{"compound": "Ru(cyclo[CCHCHCHCH]) adsorbed on Al/Ru-terminated RuAl(110)", "method": "rev-vdW-DF2", "remark": "an adsorbate's ring lies on the surface, and has nearly left its metal", "sum of net atomic Bader charges over the adsorbate [e]": -0.92, "ΔΦ upon adsorption (1 adsorbate per 1.01 nm²) [eV]": -0.52, "highest harmonic vibrational frequency of the adsorbate [cm⁻¹]": 3099}
{"compound": "Rh interstitial in a-GeS2", "system": "-1 charge state, Fermi level at the middle of the gap, averaged over supercells using the most stable site in each", "method": "r2SCAN+rVV10 on r2SCAN geometries", "remark": "not checked against measurements; a learned potential made the glass; the guest binds to a flaw of the glass in some cells", "E_sol vs. bulk Rh [eV]": -0.36, "solution energy referenced to the isolated Rh atom [eV]": -6.15}
{"compound": "fluorinated monoclinic HfO2(-111), with 18.3 F per nm²", "system": "C atom (bonded to 4 C) of intact adsorbed dicobalt hexacarbonyl tert-butylacetylene, coverage 0.76 per nm²", "method": "r2SCAN ΔSCF on r2SCAN+rVV10 geometries", "remark": "not checked against measurements; the surface is metastable, as it has a lower form; a bond of the surface opens; less sure, as electrons probably drifted into a level that the hole pulls down", "core-level C 1s binding-energy shift (relative to C bonded to 4 C in gaseous CCTBA) [eV]": 0.15, "final-state (screening) part of the C 1s shift (relative to C bonded to 4 C in gaseous CCTBA) [eV]": -0.64}
{"compound": "amorphous-phase La2Si2O7", "system": "reaction Si-O + NH3 → Si-NH2 + H-O of one molecule with one Si-O bond, single site picked for low TS energy, d(Si–O) = 1.62 Å, attacked Si coordination 4 O, leaving O coordination 1 Si + 2 La, angles to the bond at that O = 85°, 125°", "method": "rev-vdW-DF2 on r2SCAN+rVV10 geometries", "remark": "the same calculation in r2SCAN+rVV10 missed its lab check on reaction energies; a learned potential made the glass; other bonds change too; the search is unsure in glasses with a metal", "reaction energy relative to the gas-phase molecule and the pristine glass (negative = exothermic) [eV]": -0.03}